First-principles data

GGA-PBEsol run on InAl4P5 [R3m], at 1.5 GPa finished: calculated smallest direct gap = 2.000 eV
MACE-MPA-0 (machine-learned potential) run on HfTiWN₃ [I4mm, tetragonal] finished: elastic constant C44 = 60.02 GPa, Poisson's ratio (Hill average) = 0.341, longitudinal speed of sound in a polycrystal = 5.869 km/s, transverse speed of sound in a polycrystal = 2.883 km/s, elastic Debye temperature = 436.4 K
MS1 run on NiCu [I4₁/amd, tetragonal] finished: calculated band gap = 0.0 eV
N12 run on Cd₄S₃Te [Cm, monoclinic], -0.5% [100] uniaxial strain finished: energy relative to the unstrained cell = 0.166 meV/atom, uniaxial stress, positive in tension = -0.249 GPa